Computed values

Within BEEF-vdW, iridium boride (Ir3B2) (Imma, #74) is found to have an electronic density of states near the Fermi level (within about 0.2 eV) of 0.365 states/eV per atom. calcium scandium bismuth oxide (Ca2ScBiO6) (Fm-3m, #225) was studied in SevenNet-0 (machine-learned potential), where its softest optical mode frequency at q = 0 (negative if unstable) equals -226.3 cm⁻¹. Within EAM (force field), intermetallic FeAu9Cu2 (P4/mmm, #123) (remark: without LO-TO splitting) is found to have a maximum zone-center phonon frequency (no LO-TO splitting) of 178 cm⁻¹. intermetallic Y3ScPt4Ag4 (Cm, #8) (+3.6% uniaxial strain along [100]) was studied in r²SCAN, where its electronic density of states near the Fermi level (within about 0.4 eV) equals 0.444 states/eV per atom, its strain energy per atom equals 6.453 meV/atom and its uniaxial stress (tension positive) equals 2.869 GPa. tantalum iodide (TaI5) (P-1, #2) (at 6 GPa) was studied in PET-OMat-S+D3(BJ) (machine-learned potential), where its average volume per atom equals 30.3 Å³/atom. Within PET-OMat-S (machine-learned potential), V5Al2C3 (R-3m) is found to have an average volume per atom of 11.5 Å³/atom. sodium strontium beryllium fluoride (Na2SrBe2F8) (R-3m, #166) (+2.4% shear strain between [11-20] and [1-100]) was studied in DD-PBE0, where its computed min. direct gap equals 13.18 eV. Within r²SCAN, ThCr2Si2-type Rh2BaAs2 (I4/mmm, #139) (+1% uniaxial strain along [001]) is found to have an electronic density of states near the Fermi level (within about 0.2 eV) of 0.645 states/eV per atom, a strain energy per atom of 0.312 meV/atom and a uniaxial stress (tension positive) of 0.701 GPa. hafnium titanium nitride (HfTi3N2) (P4mm, #99) was studied in HSE, where its electronic density of states near the Fermi level (within about 0.2 eV) equals 0.336 states/eV per atom. Within RPA@r²SCAN, intermetallic RuAl2 (Cmcm, #63) is found to have an E − E(Fddd) of 93.35 meV/atom. tin germanide (SnGe) (C2/m, #12) (+1.6% biaxial strain in the (001) plane) was studied in r²SCAN, where its average volume per atom equals 29.3 Å³/atom. Within HSE, Sc2SbSe (Pmmn, #59) is found to have a computed band-gap energy of 0.00 eV. Fe6Ga2N (Fm-3m) was studied in MACE-MPA-0 (machine-learned potential), where its enthalpy of formation equals -0.17 eV/atom. Within PBEsol+DMFT, manganese rhodium germanide (Mn2Rh3Ge) (P6_3/mmc, #194) (on the lattice of Mn2Co3Ge) is found to have a largest long-lived d-shell local moment in the paramagnetic state of 3.573 Bohr magnetons and a maximum instantaneous local moment of a d shell of 3.730 Bohr magnetons. Within GGA-PBEsol, Mg4Ta2Pd3Pt3 (P4/mmm) is found to have a single-crystal elastic constant C33 of 171.3 GPa, a single-crystal elastic constant C44 of 97.36 GPa, a ν (Hill average) of 0.300, a longitudinal sound velocity vl (polycrystalline) of 4.403 km/s, an isotropic aggregate VS of 2.354 km/s and a Debye temperature from elastic wave velocities of 313.5 K. Al5N2PAs2 (R3m, #160) (R3m order with 20% unlike pairs) was studied in HSE, where its computed band-gap energy equals 0.00 eV. intermetallic Al3Mo2Cu (P4/mmm, #123) was studied in PBEsol+SOC, where its computed band-gap energy equals 0.00 eV. Hf2La2SiO9 (C2/m, #12) was studied in SevenNet-l3i5+D3(BJ) (machine-learned potential), where its enthalpy of formation equals -3.46 eV/atom. Within GGA-PBEsol, Cu3Ag3P2S8 (P1, #1) is found to have a conduction-band effective mass of 0.20 m0. Within HSE, intermetallic Zr4NiCu (I422, #97) is found to have an electronic density of states near the Fermi level (within about 0.2 eV) of 0.649 states/eV per atom. barium tin sulfide (Ba5SnS6) (C2/m, #12) (+1.5% biaxial strain in the (100) plane) was studied in HSE, where its computed min. direct gap equals 2.895 eV, its strain energy per atom equals 3.745 meV/atom and its average in-plane normal stress (+ tensile, − compressive) equals 1.073 GPa. Within r²SCAN, titanium yttrium nitride (Ti6Y2N) (P-3m1, #164) (at 1.5 GPa) is found to have a computed band-gap energy of 0.00 eV. indium scandium oxide (In3ScO6) (R-3, #148) was studied in vdW-DF2, where its mh* (harmonic average over directions) equals 2.190 m0. Mg2Ni2Si3 (C2/m) (at 8 GPa) was studied in MACE-MPA-0 (machine-learned potential), where its average volume per atom equals 13.3 Å³/atom.